DFT results

surface-bound CH₃N on silicon-terminated CoSi₂(111) | rev-vdW-DF2 | shortest bond from adsorbate N to surface Si: 1.70 Å | shortest bond from adsorbate N to surface Co: 1.87 Å | longest C-H bond length within the adsorbate: 1.11 Å | C-N bond length within the adsorbate: 1.43 Å
adsorbed SiHOCH(CH₂N(CH₃)₂)(CH₃) on the Ni/Si-terminated (111) surface of NiSi | rev-vdW-DF2 (remark: the surface itself rearranges) | shortest bond from adsorbate N to surface Si: 2.15 Å | shortest bond from adsorbate O to surface Si: 1.85 Å | shortest bond from adsorbate Si to surface Ni: 2.30 Å | shortest bond from adsorbate Si to surface Si: 2.35 Å | C-C bond length within the adsorbate: 1.52 Å | longest C-N bond length within the adsorbate: 1.50 Å
surface-bound SiClN(CH₃)₂ on silicon-terminated NbSi₂(10-12) | rev-vdW-DF2 | shortest bond from adsorbate N to surface Si: 1.95 Å | shortest bond from adsorbate Si to surface Si: 2.50 Å | shortest bond from adsorbate Si to surface Nb: 2.62 Å | longest C-N bond length within the adsorbate: 1.49 Å | N-Si bond length within the adsorbate: 1.93 Å | Si-Cl bond length within the adsorbate: 2.13 Å
N₂O/Si(100)-p(2×2), clean surface with buckled dimers, molecular adsorption, coverage 0.85 nm⁻² | r²SCAN+rVV10 (remark: at best metastable, as a reacted form is lower in r2SCAN+rVV10) | shortest bond from adsorbate N to surface Si: 1.80 Å | largest change in N-N bond length on adsorption: 0.174 Å | largest change in N-O bond length on adsorption: 0.042 Å
Si-terminated PtSi(011) slab (axes b < a < c) carrying adsorbed SiF₂N(CH₃)₂ | rev-vdW-DF2 | shortest bond from adsorbate N to surface Si: 1.93 Å | shortest bond from adsorbate Si to surface Pt: 2.34 Å | shortest bond from adsorbate Si to surface Si: 2.82 Å | longest C-N bond length within the adsorbate: 1.50 Å | N-Si bond length within the adsorbate: 1.91 Å | Si-F bond length within the adsorbate: 1.61 Å
CH3NH adsorbed on Si-terminated ZrSi2(021) (axes c < a < b) | rev-vdW-DF2 | shortest bond from adsorbate N to surface Si: 1.83 Å | shortest bond from adsorbate N to surface Zr: 2.36 Å | C-H bond length within the adsorbate: 1.10 Å | C-N bond length within the adsorbate: 1.48 Å | N-H bond length within the adsorbate: 1.03 Å
pyridine adsorbed on α-cristobalite SiO2(101) with 4.9 F per nm², molecular adsorption, coverage 0.61 nm⁻² | r²SCAN+rVV10 | shortest bond from adsorbate N to surface Si: 2.11 Å
CH3N adsorbed on Co/Si-terminated CoSi(100) | rev-vdW-DF2 | shortest bond from adsorbate N to surface Si: 1.80 Å | shortest bond from adsorbate N to surface Co: 1.96 Å | C-H bond length within the adsorbate: 1.10 Å | C-N bond length within the adsorbate: 1.46 Å
NH(ads) on Si₀.₅Ge₀.₅(100)-(2×1)-H, with two H per dimer, one on each atom, molecular adsorption, coverage 0.82 nm⁻² | r²SCAN+rVV10 (remark: one random arrangement of the alloy; at best metastable, as a reacted form is lower in r2SCAN+rVV10; a bond of the surface opens) | shortest bond from adsorbate N to surface Si: 1.61 Å | largest change in N-H bond length on adsorption: -0.026 Å
SiN(C(CH3)(NCH3))(CH3) adsorbed on Ru/Si-terminated CsCl-type RuSi(110) | rev-vdW-DF2 | shortest bond from adsorbate N to surface Si: 1.94 Å | shortest bond from adsorbate Si to surface Ru: 2.29 Å | shortest bond from adsorbate Si to surface Si: 2.58 Å | longest C-N bond length within the adsorbate: 1.47 Å | C-C bond length within the adsorbate: 1.50 Å | N-Si bond length within the adsorbate: 1.82 Å
SiH₃N(CH₃)₂ on Si-terminated tetragonal WSi₂(112) | rev-vdW-DF2 | shortest bond from adsorbate N to surface Si: 2.01 Å | longest C-N bond length within the adsorbate: 1.50 Å | N-Si bond length within the adsorbate: 1.84 Å | longest Si-H bond length within the adsorbate: 1.50 Å
adsorbed N atom on Si-terminated t-MoSi₂(112) | rev-vdW-DF2 (remark: the surface itself rearranges) | shortest bond from adsorbate N to surface Si: 1.71 Å | shortest bond from adsorbate N to surface Mo: 2.23 Å
CH₃NH adsorbate on (021)-oriented C49 TiSi₂ terminated by its Si plane (lattice constants a < c < b) | rev-vdW-DF2 | shortest bond from adsorbate N to surface Si: 1.82 Å | shortest bond from adsorbate N to surface Ti: 2.24 Å | C-H bond length within the adsorbate: 1.10 Å | C-N bond length within the adsorbate: 1.48 Å | N-H bond length within the adsorbate: 1.03 Å
surface-bound SiH₃N(CH₃)₂ on silicon-terminated Mo₃Si(110) | rev-vdW-DF2 | shortest bond from adsorbate N to surface Si: 1.98 Å | shortest bond from adsorbate Si to surface Mo: 2.54 Å | shortest bond from adsorbate Si to surface Si: 2.59 Å | shortest bond from adsorbate H to surface Mo: 1.82 Å | C-N bond length within the adsorbate: 1.48 Å | N-Si bond length within the adsorbate: 1.90 Å
CH3NH adsorbed on Si-terminated MnP-type RhSi(011) (axes b < a < c) | rev-vdW-DF2 | shortest bond from adsorbate N to surface Si: 1.72 Å | C-H bond length within the adsorbate: 1.10 Å | C-N bond length within the adsorbate: 1.46 Å | N-H bond length within the adsorbate: 1.02 Å
SiH₂N(C(CH₃)(NCH(CH₃)₂))(CH(CH₃)₂) adsorbed on the Si-terminated NiSi₂(111) surface | rev-vdW-DF2 | shortest bond from adsorbate N to surface Si: 1.84 Å | shortest bond from adsorbate Si to surface Si: 2.34 Å | longest C-C bond length within the adsorbate: 1.53 Å | longest C-N bond length within the adsorbate: 1.50 Å | N-Si bond length within the adsorbate: 1.84 Å | longest Si-H bond length within the adsorbate: 1.50 Å
surface-bound SiN on silicon-terminated TaSi₂(10-12) | rev-vdW-DF2 | shortest bond from adsorbate N to surface Si: 1.81 Å | shortest bond from adsorbate N to surface Ta: 2.17 Å | shortest bond from adsorbate Si to surface Si: 2.60 Å | shortest bond from adsorbate Si to surface Ta: 2.95 Å | N-Si bond length within the adsorbate: 1.80 Å